DFT results

Experiment gives unstrained MgF2 (P42/mnm) an optical gap of 11.8 eV (single crystal, approximate one-photon absorption edge). According to HSE06@PBE, rutile MgF₂ (+0.8% biaxial strain in the (001) plane) has a calculated min. direct gap of 9.049 eV.